First-principles data

Formula & Theory & Remark & Result \\
\hline
LaCrO3 (100) on top of TmOI (001) & r2SCAN+rVV10 & - & work of separation 0.35 J/m²; shortest distance across 3.39 Å; interface dipole 0.25 eV \\
TiAlN$_{2}$(001) [rock salt (100)]/LiTaO$_{3}$(11$\bar{2}$0) interface & r2SCAN+rVV10 & this method failed a lab check: work of separation & work of separation 2.35 J/m² \\
MgSiAs$_{2}$(101)/CuFeO$_{2}$(01$\bar{1}$2) interface & r2SCAN+rVV10 & - & work of separation 1.12 J/m²; shortest distance across 1.94 Å; interface dipole -0.31 eV \\
PtCoO$_{2}$(0001)/ZrS$_{2}$(0001) interface & r2SCAN+rVV10 & this method failed a lab check: work of separation & work of separation 2.68 J/m² \\